HSE06 predicts that KS (dipotassium disulfide) (P-62m) has a calculated smallest valence-to-conduction band gap at the same k-point of 2.985 eV.
PBEsol predicts that CrFe3 (Pmmn) (remark: without LO-TO splitting) has a maximum zone-center phonon frequency (no LO-TO splitting) of 308 cm^-1.
WC predicts that Hf2Zr4FeSn2 (Amm2) has an electronic density of states near the Fermi level (within about 0.2 eV) of 1.073 states/eV per atom.
B3PW91 predicts that Mg2MnCl6 (C2/m) (spins ferromagnetic) has a net magnetization of 0.56 Bohr magnetons per atom.
HSE06 gives NaBaAgHfS4 (I-4) a calculated band gap E_g of 2.98 eV.
optB88-vdW+U gives C5H12Cl2N4OZn (P-1) (pressurized to 1.5 GPa) a hole effective mass (harmonic mean over directions) of 4.239 m₀.
PBEsol predicts that Mn2IrO4 (P2/m) has a bulk modulus of 148 GPa.
HSEsol gives Cr2PdB2 (Immm) (remark: not the ground state; doubtful) a calculated band gap E_g of 0.00 eV.
LDA predicts that Ti4AlGeC2 (P-6m2) has an electronic density of states near the Fermi level (within about 0.2 eV) of 0.397 states/eV per atom.
r²SCAN gives Ti3Co2Ni (C2/c) (-1.5% axial strain in the [001] direction) a cell parameter a of 4.947 Å, a unit cell dimension b of 13.63 Å, a cell parameter along the c axis of 4.874 Å, a mass density of 6.732 g cm⁻³, a mean distance to the closest neighbouring atom of 2.441 Å and a minimum first-shell distance around Ni of 2.420 Å.
MACE-MPA-0 (machine-learned potential) gives Ta2IrGe2 (P4/mbm) a lowest zone-center optical phonon frequency (negative if imaginary) of 31.09 cm^-1.
PBEsol predicts that KNiCl3 (potassium nickel trichloride) (Pm-3m) (keeping the KHgCl3 lattice) has a stiffness matrix element C44 of 12.73 GPa, a maximum atom-resolved spin moment of 1.512 μ_B, an isotropic Poisson ratio (VRH) of 0.168, a speed of sound (longitudinal, polycrystalline) of 2.259 km s⁻¹, a v_t (polycrystal) of 1.427 km s⁻¹ and a Debye temperature (elastic) of 153.0 K.